Calculations on the gas-phase ion-pair formation e⁻ + HfCpMe3 → HfMe3⁺ + Cp⁻ + e⁻ with PBE0-D3(BJ)//ωB97X-D3(BJ) (remark: not checked against measurements) yield a thermochemical onset at 0 K of 9.01 eV.
With r²SCAN on r²SCAN+rVV10 geometries, we obtain for a surface O atom (bonded to 2 Hf; accepting an H bond from N; 1.4 Å below the adsorbate-free surface's top heavy atom) beside reacted Sn(NMe2)4 (turned into C8H25N4Sn (with H from the slab, on Hf and O)) on OH-terminated amorphous HfO2 (6.7 OH nm⁻²) (coverage 0.84 per nm²) (remark: one small patch, and a learned potential made the glass; other products may be lower) an O Bader charge (ground state) of -1.26 e and a q_Bader(O) with the core hole (hole charge included) of -0.76 e.
With one-shot HSE06 on r²SCAN+rVV10 orbitals and geometries, we obtain for a freestanding (100)-oriented Hf0.5Zr0.5O2 thin film 2 cation layers thick, cut from the ferroelectric orthorhombic Pca2_1 phase (polar axis c, Hf and Zr in alternate planes, with 2 H2O taken up on each face per 26 Å² cell) (remark: not checked against measurements; sensitive to the arrangement of H; the k-mesh can miss a band edge) an electron affinity (EA) based on the bulk conduction band edge, on the face with positive polarisation charge of 1.07 eV and an electron affinity E_vac − EC (bulk EC, surface with negative bound polarization charge) of 1.23 eV.
With r²SCAN on r²SCAN+rVV10 geometries, we obtain for 2H-MoSe2 (P63/mmc) with Nb on 2% of the Mo sites (3.2×10²⁰ cm⁻³) (bulk layered crystal, periodic array of neutral dopants, at the undoped r2SCAN+rVV10 lattice, no spin-orbit coupling) (remark: the same calculation in HSE06 missed its lab check) a calculated dopant-induced band-gap change ΔEg between host-derived band edges of -0.020 eV.
With PBEsol, we obtain for randomly placed interstitial N atoms in Co [P63/mmc] (6.2 per 100 lattice sites, begun with parallel moments) a Fermi-level DOS per atom of 0.91 states/(eV atom).
With transition-state theory on r²SCAN+rVV10, we obtain for diethyl disulfide adsorbed on clean tungsten (110) surface (1.13 nm² cell) (remark: a lower, reacted state exists) an activation energy for molecular desorption from the Arrhenius equation at 250 °C of 2.48 eV, a log10 of the prefactor of molecular desorption in s⁻¹ at 250 °C of 17.7, a common logarithm of k_des in s⁻¹ for the molecularly adsorbed species leaving intact at 150 °C of -11.8, a common logarithm of k_des in s⁻¹ for the molecularly adsorbed species leaving intact at 250 °C of -6.2, a common logarithm of k_des in s⁻¹ for the molecularly adsorbed species leaving intact at 350 °C of -2.3 and a common logarithm of k_des in s⁻¹ for the molecularly adsorbed species leaving intact at 450 °C of 0.4.
Calculations on tetragonal P42/nmc HfO2 with Gd substituting 6.25% of the cation sites and charge-compensating vacancies on 1.56% of the O sites (clamped to the polar phase's (001) plane at +2% biaxial strain, in its own lowest orientation, one quasi-random Hf30Gd2O63 cell) with r²SCAN+rVV10 (remark: not checked against measurements; the tetragonal cell is distorted, and is tetragonal only on average) yield an average high-frequency dielectric constant ε∞ of 4.56.
With harmonic transition-state theory on RPBE//rev-vdW-DF2, we obtain for the loss of one H atom from adsorbed CH3C(CH2)(CH3)NH2 to the Cu(111) surface, leaving CH3C(CH)(CH3)NH2* and H* a lg(k_fwd/s⁻¹) at 200 °C of 0.4, a lg(k_fwd/s⁻¹) at 300 °C of 2.6, a lg(k_fwd/s⁻¹) at 400 °C of 4.1 and a log10 of the backward rate constant in site⁻¹ s⁻¹ at 300 °C and unit coverages of 8.4.
Calculations on an isolated pair of neutral Xe and Tl atoms (lowest electronic state found, spin-unrestricted) with scalar-relativistic r²SCAN yield a net number of unpaired electrons at 0.4 Å of 3, a net number of unpaired electrons at 0.45 Å of 1, a net number of unpaired electrons at 0.5 Å of 1, a net number of unpaired electrons at 0.6 Å of 3, a net number of unpaired electrons at 0.7 Å of 1 and a net number of unpaired electrons at 0.8 Å of 5.
Calculations on the reaction CH2CHCH* → CHCHCH* + H* on Al-terminated RuAl(100) with harmonic transition-state theory on r²SCAN+rVV10//rev-vdW-DF2 (remark: the same calculation in rev-vdW-DF2 missed its lab check on barriers) yield a lg(k_fwd/s⁻¹) at 200 °C of -1.4, a lg(k_fwd/s⁻¹) at 300 °C of 1.1, a lg(k_fwd/s⁻¹) at 400 °C of 2.9 and a log10 of the backward rate constant in site⁻¹ s⁻¹ at 300 °C and unit coverages of 2.1.
With RPBE//r²SCAN+rVV10, we obtain for the etch step (*Ge)(*Si)SiF2 + HF(g) → (*Si)SiF3 + *GeH (HF breaking the Si-Ge back bond; once the site has reacted with 1 F2; Ge in place of one of the site's Si neighbours) on Si(100)-(2×1), with one F on each dimer atom (1.18 nm² cell) (remark: r2SCAN+rVV10 missed its lab check on barriers) an E(TS) − E(adsorbed state) of 1.33 eV, an ETS − E_separated reactants of 1.39 eV, a reverse activation barrier, Ea,rev of 1.99 eV and an overall activation barrier (maximum energy increase from any state to a subsequent one) of 1.39 eV.
With HSE06 on r²SCAN+rVV10 geometries, we obtain for Hf0.5Zr0.5O2:Ti (Pca2₁, Ti on 6.25% of cation sites) ((111) film at -2% biaxial strain, one quasi-random Hf15Zr15Ti2O64 cell, lowest unconstrained path found for polarization reversal in 32 formula units) a calculated VBM–CBM gap (at the transition state) of 4.79 eV.
With r²SCAN, we obtain for F interstitial in amorphous In-Zn-O (In:Zn = 5:1) (at a site where it rests at charge -1 as a fluoride ion, with F bonded to In at 2.19 Å, In at 2.25 Å, In at 2.34 Å, Fermi level at the conduction band minimum, against ½F2) (remark: a learned potential made the glass; not checked against measurements; one site in one model) a defect formation energy, q = -1 of -2.65 eV.
Calculations on a 4-atom Ta cluster on monolayer WS2 (unreacted with the surface) with PBEsol (remark: the same calculation in r2SCAN+rVV10 missed its lab check; rests on an intact structure that is metastable against reacting with the surface) yield an energy of the heaped or upright form less the flat-lying form of -1.58 eV.
Calculations on the reaction Mo(PhEt)2 → Mo(PhEt)* + PhEt* (Mo(PhEt)2 = bis(ethylbenzene)molybdenum) at a full inhibitor layer of bis(dimethylamino)dimethylsilane (bound by SiMe2(NMe2)2 → SiC4H12N* + C2H6N*; 1.1 per nm²), less one molecule per cell, on clean TiN(100) (1.78 nm² cell, gas at 10 Pa) with transition-state theory on r²SCAN+rVV10 (remark: not checked against measurements; a structure isn't fully relaxed; from a constrained structure, not a true saddle; with estimated vibrations) yield a log10 of the reactive sticking coefficient at 250 °C of 0.0.
With ωB97X-D3(BJ), we obtain for gaseous GeCl(NH2)2⁺ (singlet, cation of: diamidochlorogermanium) a vibrational zero-point energy of 1.473 eV, a lowest vibrational frequency in the harmonic approximation of 174 cm⁻¹ and a max. harmonic vib. freq. of 3703 cm⁻¹.